single Mo-for-Si substitution 2.1 Å under the terminating Sc plane of ScSi(010), axes c < a < b, Mo relaxes off the site; BEEF-vdW on rescaled rev-vdW-DF2 geometries (remark: the same calculation in rev-vdW-DF2 missed its lab check on pure metals; a host atom moved far off its site); substitution energy E_sub (Mo on the Si site, elemental solid reference states): 2.63 eV; segregation energy relative to the equivalent site 5.4 Å below the surface (negative if this site is favored): -0.54 eV
titanium vacancy on the silicon/titanium-terminated (001) face of C49-type TiSi2, unreconstructed surface; r2SCAN + transition-state theory with r2SCAN vibrations (remark: this method missed its lab check on pure metals' adatoms; a lower path may exist; a lower form of the defect may exist; uses lower magnetic states in which it wasn't relaxed; this ideal face wouldn't be stable in equilibrium); lg D_defect (D in cm²/s, 300 °C, along [100]): -21.2
free-standing (110) slab of polar orthorhombic (Pca21) ZrO2 with 10 cation layers, uncapped clean surfaces, c-axis polar; r2SCAN on r2SCAN+rVV10 geometries (remark: not checked against measurements); surface energy per unit area (mean of both faces): 1.7 J m⁻²; E_rel (reference: bulk monoclinic P21/c): 434.2 meV per cation; energy of the uncleaved crystal above the bulk monoclinic phase (space group P21/c): 50.0 meV per cation; absolute value of the vacuum-level discontinuity across the film: 0.00 eV
dried non-crystalline SiO2 with strained, surface-exposed Si and free OH at an areal density of 1.4 nm⁻², C atom (in C9H24N3Zr; bonded to 3 H and N; C-N 1.44 Å; one of 2 alike) of reacted Zr(NEtMe)4 (split into C9H24N3Zr (on O and Si) and C3H8N (on Si)), θ = 0.69 nm⁻²; HSE06 ΔSCF on r2SCAN+rVV10 geometries (remark: its lab check passed, but had no case like this; one small patch, and a learned potential made the glass; the surface is metastable, as it has a lower form; other products may be lower); BE(C 1s) relative to E_vac of the surface prior to adsorption (single-line experimental calibration): 290.91 eV